| compound | case | functional | remark | result |
|---|---|---|---|---|
| amorphous In-Ga mixed oxide with a molar In-to-Ga ratio of 2:1 | In atom (bonded to 6 O at 2.07 to 2.35 Å), quenched, defect-free, sample ID 4 | HSE06 on r²SCAN geometries | such values missed their lab check, which had only other elements; a learned potential made the glass | ¹¹⁵In NQCC (C_Q) 237 MHz |
| a-InGaZnO (In:Ga:Zn = 3:1:1) | In atom (bonded to 6 O at 2.05 to 2.34 Å), quenched, defect-free, sample ID 7 | r2SCAN | such values missed their lab check, which had only other elements; a learned potential made the glass | ¹¹⁵In NQCC (C_Q) -297 MHz; quadrupolar asymmetry 0.08 |
| amorphous In-Zn mixed oxide with a molar In-to-Zn ratio of 1:1 | In atom (neighbours O at 2.09, 2.11, 2.22, 2.25, 2.27 and 2.47 Å; nearest metal Zn at 3.12 Å; 3.2 Å from the defect) at interstitial H (charge +1; as a hydroxyl; nearest metals In at 2.6 Å, Zn at 2.6 Å, In at 2.6 Å, In at 2.7 Å and In at 3.2 Å) | LAK on r²SCAN geometries | such values missed their lab check, which had only other elements; a learned potential made the glass | ¹¹⁵In NQCC (C_Q) 296 MHz; quadrupolar asymmetry 0.87 |
| amorphous In-Zn mixed oxide with a molar In-to-Zn ratio of 2:1 | In atom (bonded to 5 O; 3.01 Å from the defect) at an O vacancy (charge 0; the missing O was bonded to 3 In; nearest metals In at 1.7 Å, In at 2.3 Å, In at 2.5 Å, In at 3.0 Å and In at 3.2 Å) | r2SCAN | such values missed their lab check, which had only other elements; a learned potential made the glass; the structure isn't a minimum in HSE06 | ¹¹⁵In NQCC (C_Q) 117 MHz; quadrupolar asymmetry 0.34 |
| amorphous-phase InGaZnO₄ | In atom (neighbours O at 2.09, 2.15, 2.18, 2.20, 2.23 and 2.30 Å; nearest metal Ga at 3.01 Å; 2.77 Å from the defect) at interstitial H (charge +1; as a hydroxyl; nearest metals Ga at 2.5 Å, Ga at 2.5 Å, In at 2.8 Å, In at 2.8 Å and Ga at 3.2 Å) | r2SCAN | such values missed their lab check, which had only other elements; a learned potential made the glass; includes a lasting rearrangement of the glass; the sign means little, as η is near 1 | ¹¹⁵In NQCC (C_Q) -112 MHz; quadrupolar asymmetry 0.97 |
| amorphous In-Ga mixed oxide with a molar In-to-Ga ratio of 1:2 | In atom (with a share of the trapped electrons; neighbours O at 2.10, 2.10 and 2.17 Å; nearest metal Ga at 2.50 Å; 4.76 Å from the defect) at interstitial H (charge -1; as a hydroxyl; nearest metals Ga at 2.3 Å, Ga at 2.4 Å, Ga at 2.6 Å, Ga at 3.0 Å and In at 3.3 Å) | HSE06 on r²SCAN geometries | such values missed their lab check, which had only other elements; a learned potential made the glass; metals trap two of the electrons, and in HSE06 such forms are almost never as stable as charge +1 | ¹¹⁵In NQCC (C_Q) -438 MHz; quadrupolar asymmetry 0.61 |
| a-InGaZnO (In:Ga:Zn = 10:1:1) | In atom (bonded to 5 O at 2.03 to 2.32 Å), quenched, defect-free, sample ID 5 | r2SCAN | such values missed their lab check, which had only other elements; a learned potential made the glass | ¹¹⁵In NQCC (C_Q) 316 MHz; quadrupolar asymmetry 0.43 |
| a-InGaZnO (In:Ga:Zn = 5:1:6) | In atom (bonded to 5 O; to 6 O without the defect; 2.65 Å from the defect) at an O vacancy (charge 0; the missing O was bonded to 1 In, 1 Ga and 2 Zn; nearest metals Ga at 1.4 Å, Zn at 1.6 Å, Zn at 1.7 Å, In at 2.7 Å and Zn at 3.3 Å) | HSE06 on r²SCAN geometries | such values missed their lab check, which had only other elements; a learned potential made the glass | ¹¹⁵In NQCC (C_Q) 191 MHz |
| a-InGaZnO (In:Ga:Zn = 4:1:1) | In atom (bonded to 6 O; 2.46 Å from the defect) at interstitial H (charge -1; as a hydroxyl; nearest metals In at 2.5 Å, In at 2.5 Å, Zn at 2.5 Å, In at 2.8 Å and In at 3.0 Å) | LAK on r²SCAN geometries | such values missed their lab check, which had only other elements; a learned potential made the glass; metals trap two of the electrons, and in HSE06 such forms are almost never as stable as charge +1; includes a lasting rearrangement of the glass; the sign means little, as η is near 1 | ¹¹⁵In NQCC (C_Q) -175 MHz |
| a-InGaZnO (In:Ga:Zn = 3:2:1) | In atom (bonded to 6 O; 2.97 Å from the defect) at interstitial H (charge -1; as a hydroxyl; nearest metals Zn at 2.4 Å, Ga at 2.4 Å, Ga at 2.5 Å, Ga at 2.7 Å and In at 2.9 Å) | HSE06 on r²SCAN geometries | such values missed their lab check, which had only other elements; a learned potential made the glass; metals trap two of the electrons, and in HSE06 such forms are almost never as stable as charge +1; includes a lasting rearrangement of the glass | ¹¹⁵In NQCC (C_Q) 145 MHz |
| amorphous In-Ga oxide (In:Ga = 3:1) | In atom (bonded to 6 O; 2.54 Å from the defect) at interstitial H (charge +1; as a hydroxyl; nearest metals In at 2.5 Å, In at 2.7 Å, In at 2.9 Å, In at 3.0 Å and In at 3.1 Å) | r2SCAN | such values missed their lab check, which had only other elements; a learned potential made the glass | ¹¹⁵In NQCC (C_Q) -136 MHz; quadrupolar asymmetry 0.72 |
| a-InGaZnO (In:Ga:Zn = 2:3:1) | In atom (bonded to 5 O; 2.07 Å from the defect) at an O vacancy (charge +2; the missing O was bonded to 2 In, 1 Ga and 1 Zn; nearest metals In at 2.1 Å, Ga at 2.2 Å, In at 2.3 Å, Zn at 2.6 Å and In at 3.2 Å) | HSE06 on r²SCAN geometries | such values missed their lab check, which had only other elements; a learned potential made the glass | ¹¹⁵In NQCC (C_Q) -219 MHz |
| amorphous In-Zn mixed oxide with a molar In-to-Zn ratio of 5:1 | In atom (bonded to 5 O at 2.06 to 2.21 Å) (the lower in coupling of 2 such), quenched, defect-free, sample ID 6 | HSE06 on r²SCAN geometries | such values missed their lab check, which had only other elements; a learned potential made the glass | ¹¹⁵In NQCC (C_Q) -221 MHz |
| amorphous In-Zn mixed oxide with a molar In-to-Zn ratio of 1:5 | In atom (bonded to 5 O; 2.70 Å from the defect) at interstitial H (charge -1; as a hydroxyl; nearest metals Zn at 2.5 Å, Zn at 2.6 Å, Zn at 2.6 Å, Zn at 2.7 Å and In at 2.7 Å) | r2SCAN | such values missed their lab check, which had only other elements; a learned potential made the glass; it may ionize in a larger cell; metals trap two of the electrons, and in HSE06 such forms are almost never as stable as charge +1; includes a lasting rearrangement of the glass; the sign means little, as η is near 1 | ¹¹⁵In NQCC (C_Q) 307 MHz; quadrupolar asymmetry 0.99 |
| amorphous-phase In₂O₃ | In atom (bonded to 5 O; to 6 O without the defect; 2.29 Å from the defect) at an O vacancy holding two H (charge 0; as two H on metals; the missing O was bonded to 3 In; nearest metals In at 2.2 Å, In at 2.3 Å, In at 2.4 Å, In at 3.2 Å and In at 3.2 Å) | HSE06 on r²SCAN geometries | such values missed their lab check, which had only other elements; a learned potential made the glass | ¹¹⁵In NQCC (C_Q) 284 MHz |
| a-InGaZnO (In:Ga:Zn = 5:1:3) | In atom (bonded to 5 O; 3.08 Å from the defect) at interstitial H (charge -1; as a hydroxyl; nearest metals Zn at 2.6 Å, In at 2.6 Å, Ga at 2.6 Å, Zn at 2.6 Å and Ga at 2.7 Å) | r2SCAN | such values missed their lab check, which had only other elements; a learned potential made the glass; it may ionize in a larger cell; metals trap two of the electrons, and in HSE06 such forms are almost never as stable as charge +1; includes a lasting rearrangement of the glass | ¹¹⁵In NQCC (C_Q) -168 MHz; quadrupolar asymmetry 0.63 |
| amorphous In-Zn mixed oxide with a molar In-to-Zn ratio of 1:2 | In atom (bonded to 5 O; 3.56 Å from the defect) at an O vacancy holding two H (charge 0; as two H on metals; the missing O was bonded to 2 In and 2 Zn; nearest metals In at 2.1 Å, Zn at 2.2 Å, Zn at 2.4 Å, In at 2.8 Å and Zn at 3.0 Å) | HSE06 on r²SCAN geometries | such values missed their lab check, which had only other elements; a learned potential made the glass; includes a lasting rearrangement of the glass; the sign means little, as η is near 1 | ¹¹⁵In NQCC (C_Q) -243 MHz |
| amorphous In-Zn mixed oxide with a molar In-to-Zn ratio of 1:3 | In atom (bonded to 5 O; 3.49 Å from the defect) at an O vacancy with one H 3.5 Å away (charge -1; as H on metal; the missing O was bonded to 1 In and 3 Zn; the metals nearest to the vacant site are Zn at 1.5 Å, Zn at 2.0 Å, Zn at 2.1 Å, In at 2.1 Å and In at 3.5 Å) | HSE06 on r²SCAN geometries | such values missed their lab check, which had only other elements; a learned potential made the glass; it may ionize in a larger cell; metals trap two of the electrons, and in HSE06 such forms are almost never as stable as charge +1 | ¹¹⁵In NQCC (C_Q) -171 MHz |
| a-InGaZnO (In:Ga:Zn = 1:4:1) | In atom (bonded to 5 O; 3.41 Å from the defect) at interstitial H (charge +1; as a hydroxyl; nearest metals Ga at 2.4 Å, In at 2.7 Å, Ga at 3.0 Å, Zn at 3.1 Å and Ga at 3.4 Å) | LAK on r²SCAN geometries | such values missed their lab check, which had only other elements; a learned potential made the glass | ¹¹⁵In NQCC (C_Q) 131 MHz |
| amorphous In-Ga-Zn oxide (In:Ga:Zn = 2:1:3) | In atom (bonded to 6 O at 2.06 to 2.47 Å), defect-free, quenched sample 6 | HSE06 on r²SCAN geometries | such values missed their lab check, which had only other elements; a learned potential made the glass; the sign means little, as η is near 1 | ¹¹⁵In NQCC (C_Q) 378 MHz |
| amorphous In-Ga oxide (In:Ga = 1:5) | In atom (bonded to 6 O; 3.46 Å from the defect) at an O vacancy holding one H (charge +1; as H on metal; the missing O was bonded to 3 Ga; nearest metals Ga at 2.0 Å, Ga at 2.1 Å, Ga at 2.2 Å, In at 3.5 Å and In at 3.7 Å) | r2SCAN | such values missed their lab check, which had only other elements; a learned potential made the glass | ¹¹⁵In NQCC (C_Q) 175 MHz; quadrupolar asymmetry 0.72 |
| a-InGaZnO (In:Ga:Zn = 1:1:2) | In atom (bonded to 6 O; 3.69 Å from the defect) at an O vacancy holding one H (charge +1; as H on metal; the missing O was bonded to 1 In, 1 Ga and 2 Zn; nearest metals Ga at 1.8 Å, Zn at 2.2 Å, In at 2.5 Å, Zn at 2.9 Å and Ga at 3.2 Å) | r2SCAN | such values missed their lab check, which had only other elements; a learned potential made the glass | ¹¹⁵In NQCC (C_Q) -169 MHz; quadrupolar asymmetry 0.64 |
| amorphous In-Ga-Zn oxide (In:Ga:Zn = 3:1:2) | In atom (bonded to 6 O; 3.76 Å from the defect) at interstitial H (charge -1; as H on metal; nearest metals Zn at 1.6 Å, Zn at 1.8 Å, Zn at 3.0 Å, Zn at 3.6 Å and Ga at 3.7 Å) | LAK on r²SCAN geometries | such values missed their lab check, which had only other elements; a learned potential made the glass; usually not the lowest form at this charge; includes a lasting rearrangement of the glass | ¹¹⁵In NQCC (C_Q) -132 MHz |